HSE06 hybrid DFT run on Rb₂PdPt₂Te₄ (rubidium palladium platinum telluride) (Fmmm) finished: theoretical minimum direct band gap = 1.05 eV
DFT-LDA run on SrPbAlNbO6 (F-43m) finished: theoretical minimum direct band gap = 3.12 eV, theoretical fundamental gap including spin–orbit effects = 2.91 eV